Simulation summary

DFT (PBEsol) run on GaCuHfSc (space group F-43m), neutral Hf vacancy defect, 32-atom supercell, referenced to the pure elements finished: ΔE_f = 1.46 eV
MS-B86bl run on Al2InBAs4 (space group R3m), neutral B on the As site (next to 3 Al and 1 In), 32-atom supercell, referenced to the pure elements (remark: doubtful: it includes the strain energy of another functional's geometry) finished: ΔE_f = 2.32 eV